DFT results

HSEsol run on RbAg7Mg16Al8Te32 [I-42m] finished: calculated band gap = 2.6 eV
r²SCAN run on Fe2Ba3O6 [P21/c] finished: calculated band gap = 2.5 eV